{"formula": "InGaZnO4", "sg": "P2/m", "case": "Pt on Ga's site, Ga and Zn ordered in rows, charge -1, atom: Zn with 5 O at 1.89 to 2.45 Å, 3.7 Å from the defect", "xc": "HSE06 ΔSCF on r2SCAN geometries", "remark": "such values missed their lab check, which had only other elements", "Zn 2p core-level shift (CLS) referenced to the ideal bulk crystal [eV]": -0.63}